First-principles data

Q: What does DD-r2SCAN give for Cr on In's site in zinc-blende InP (F-43m) (in its lowest form at each charge)?
A: The isotropic principal value of the elastic dipole (positive if it expands the crystal) (charge +1, Fermi level at the valence band top) is -5.3 eV.

Task: estimate the DFT (PBEsol) result for interstitial Be in zinc-blende GaP (F-43m) (in the lowest form on its migration path) (remark: not checked against measurements).
Answer: isotropic principal value of the elastic dipole (positive if it expands the crystal) (charge +2, Fermi level at the valence band top) 5.2 eV